DFT results

According to GGA-PBEsol, Ga4InP2Sb3 (space group R3m, no. 160) (+1.5% biaxial strain in the (0001) plane, other dimensions held) has a mean nearest-neighbour distance of 2.512 angstrom, a min. In–1NN distance of 2.592 angstrom and a maximum distance from In to its first-shell neighbors of 2.838 angstrom.
At the GGA-PBEsol level, Ba3ZrTi2O9 (space group P-3m1) (+4.5% shear strain between [0001] and [1-100]) shows a mean nearest-neighbour distance of 2.144 angstrom, a min. Ba–1NN distance of 2.800 angstrom and a maximum distance from Ba to its first-shell neighbors of 2.953 angstrom.